First-principles data

Crystal; Space group; Method; Real part of the dielectric constant at a wavelength of 633 nm; Absorptive part ε_2 of the complex permittivity for 633 nm light
La₄AsSe₃; I4/mmm; r2SCAN+rVV10; 2.0; 1.9